First-principles data

With DFT-PBEsol, we obtain for ordered AlP0.5Sb0.5 (Pmn21) a reciprocal of the direction-averaged inverse hole effective mass of 0.263 m₀, a polycrystalline shear modulus in the Voigt-Reuss-Hill approximation of 33.81 GPa, a polycrystalline Young's modulus (Hill) of 86.73 GPa, a Poisson's ratio νH in the Hill approximation of 0.283, a Vickers hardness HV from an empirical formula of 5.105 GPa and a longitudinal sound velocity vl (polycrystalline) of 5.639 km s⁻¹. With DFT (r2SCAN), we obtain for Ca2ZnO3 (Immm) (remark: doubtful) a reciprocal of the direction-averaged inverse hole effective mass of 1.185 m₀.